Calculated properties

clean Mo(110) surface, O atom (bonded to C and Ti, and to Mo of the surface; one of 4 alike) of intact adsorbed Ti(OMe)4, coverage 0.89 per nm² by r2SCAN+rVV10 → d_O-C 1.42 Å, d_O-Ti 2.00 Å, r(O_ads–Mo_surf) 2.14 Å, height above the topmost non-hydrogen atom of the adsorbate-free surface 2.3 Å
clean Ni(111) surface, O atom (in C5MoO5; bonded to C; one of 2 alike) of reacted Mo(CO)6 (split into C5MoO5 (on Ni) and CO (on Ni)), coverage 1.20 per nm² by r2SCAN+rVV10 (remark: other products may be lower) → d_O-C 1.14 Å, height above the topmost non-hydrogen atom of the adsorbate-free surface 4.9 Å
clean W(110) surface, O atom (bonded to C, and to W of the surface) of intact adsorbed RuCpEt(CO)2, coverage 0.88 per nm² by r2SCAN+rVV10 → d_O-C 1.28 Å, r(O_ads–W_surf) 2.15 Å, height above the topmost non-hydrogen atom of the adsorbate-free surface 2.2 Å
a-Al<sub>2</sub>O<sub>3</sub> functionalized with OH at 7.2 groups/nm², O atom (bonded to C and Hf, and to Al of the surface) of intact adsorbed Hf(OtBu)4, coverage 0.45 per nm² by r2SCAN+rVV10 (remark: one small patch, and a learned potential made the glass; the surface is metastable, as it has a lower form; partly dissociated, with a bond stretched by over 18%; a bond of the surface opens) → d_O-C 1.45 Å, d_O-Hf 2.33 Å, r(O_ads–Al_surf) 1.83 Å, height above the topmost non-hydrogen atom of the adsorbate-free surface 0.1 Å